DFT results

| compound | space group | system | functional | N(E) within ~0.4 eV of E<sub>F</sub> [states/eV per atom] |
|---|---|---|---|---|
| orthorhombic YHf<sub>2</sub>N<sub>3</sub> | Immm | neutral Hf on the Y site, 30-site supercell | r²SCAN+rVV10+SOC | 0.265 |
| LuP5Y4 | No. 87 | - | DFT (LDA) | 0.128 |